DFT results

Calculations on a neutral Ti-site vacancy (VTi) (site 2 of 3) in MgTi₅Ni₆ (C2/m) (24-atom cell) with DFT (r2SCAN) yield a mean outward displacement of first-shell atoms from the defect site of 0.484 Å and a maximum displacement of a host atom from its unrelaxed position of 0.721 Å. Calculations on Mg₂YAu(110) surface (Cmcm) (12.1 Å film) with BEEF-vdW (remark: doubtful: it includes the strain energy of another functional's geometry) yield a specific surface energy of 1.10 J/m2.